Computed values

- TiPtS3Se [Cm]: r2SCAN+D3(BJ) B0 42 GPa
- Ti₆CN₂O₃ [C2/m]: r²SCAN formation energy from the elements -2.2 eV atom⁻¹
- Ca2ZnGa4Al3 [P-4m2], neutral Ca vacancy, 30-atom cell: r2SCAN+D3(BJ)-ATM N(E) within ~0.4 eV of EF 0.240 states/eV per atom
- (010) MoRu₃Ni₂ surface [Amm2], 8.0 Å slab: r²SCAN N(E) within ~0.2 eV of EF 1.200 states/eV per atom
- ordered Ti₃Te₀.₅Se₀.₅ [Pm3̄]: GGA-PBEsol cell volume per atom 16 Å^3/atom
- V₃Ru₂Fe₂ [R3̄m]: SevenNet-0 (machine-learned potential) (remark: without LO-TO splitting) highest phonon wavenumber at q = 0 (without LO–TO splitting) 308 cm⁻¹
- (100) NiNbO₄ surface [C2/m], 11.4 Å slab: HSE03 (remark: doubtful: it includes the strain energy of another functional's geometry) surface energy per unit area 0.9 J/m²
- (001) RbSbS₂ surface [P1̄], 11.5 Å slab: HSE ionisation energy 5.1 eV
- (110) ordered LiBr₀.₅I₀.₅ surface [I4̄2d], 4.3 Å slab: r2SCAN+D4 (remark: doubtful: it includes the strain energy of another functional's geometry) surface energy per unit area 0.2 J/m²
- Ba₂Ga₃Si [Fmmm], substitutional In on the Si site, substitution level 1/4: HSE N(E) within ~0.4 eV of EF 0.376 states/eV per atom
- Mg₈Ag₂In [Imm2], substitutional Sn on the In site, substitution level 1/4: DFT-LDA (remark: doubtful: it includes the strain energy of another functional's geometry) energy of substitution 0.0 eV
- Mn₂TiS₄ [C2/m]: DFT-LDA N(E) within ~0.2 eV of EF 0.696 states/eV per atom, spin polarisation in the vicinity of the Fermi level -14.35 %, highest spin moment of any atom 2.900 Bohr magnetons
- ordered Ta₀.₅Nb₀.₅VO₅ [P1], neutral O vacancy defect (site 8 of 10), 28-atom simulation cell, with respect to the elemental phases: r²SCAN formation energy 1.8 eV
- BaNiGa₂ [Cmcm]: TASK N(E) within ~0.2 eV of EF 0.512 states/eV per atom
- HfCoPt2 [P4/mmm]: PET-OMat-S (machine-learned potential) elastic modulus C44 136.1 GPa, Hill-averaged Poisson ratio 0.281
- ScZrN₂ [R3̄m], substitutional As on the N site, substitution level 1/14: HSE N(E) within ~0.4 eV of EF 0.199 states/eV per atom
- (010) α-lithium azide surface, 8.2 Å slab: HSE theoretical lowest direct band-gap energy E_dir 5.191 eV
- Mg₆MnGa₂ [P6̄2m]: r²SCAN (remark: not the ground state) theoretical electronic band gap 0.0 eV
- Au2AgZn4 [R-3m], (0001) surface, 20.7 Å film: GAM work function φ 4.0 eV
- HfTiB4 [I-4m2]: SCAN+rVV10 (remark: doubtful: it includes the strain energy of another functional's geometry) formation energy from the elements -1.0 eV atom⁻¹
- BaMnGa3 [P4/mmm]: GGA-PBEsol highest spin moment of any atom 0.862 Bohr magnetons
- RbHgBiBr₆ [P312], neutral interstitial Ar atom, 27-atom simulation cell, with respect to the elemental phases: GGA-PBEsol formation energy 0.4 eV
- (100) ordered Ga₀.₈Al₀.₂As surface [I4̄], 18.0 Å slab: r²SCAN (remark: doubtful: it includes the strain energy of another functional's geometry) surface energy per unit area 1.2 J/m²
- (101̄1) V₄Pt surface [R3̄m], 3.5 Å slab: GGA-PBEsol surface energy per unit area 2.7 J/m²
- ordered Zn₂Si₂Bi₃Sb₀.₅P₀.₅ [P1]: DFT-LDA theoretical electronic band gap 0.0 eV
- Cs₃Au₂I [P4/mmm]: PET-OMat-S (machine-learned potential) B0 10 GPa
- molybdenum ditelluride [P2₁/m]: OFR2 N(E) within ~0.4 eV of EF 0.340 states/eV per atom
- CaTi₂In₄ [I4/mmm]: SCAN+rVV10 cell volume per atom 22 Å^3/atom
- ScZrIrAg [F4̄3m], neutral Ir vacancy defect, 32-atom simulation cell, with respect to the elemental phases: r²SCAN formation energy 3.2 eV
- Ba₄SrSn₃O₁₂ [Im3̄m], neutral O vacancy defect (next to 2 Sn), 40-atom supercell: HSE N(E) within ~0.4 eV of EF 0.625 states/eV per atom
- LaPdGa₅ [P4/mmm], substitutional Ce on the La site, substitution level 1/4: SOGGA (remark: doubtful: it includes the strain energy of another functional's geometry) energy of substitution -0.1 eV
- (010) ordered Ga₀.₅Al₀.₅As₀.₅Sb₀.₅ surface [Pmm2], 10.5 Å slab: GGA-PBEsol E_vac − E_CBM 4.4 eV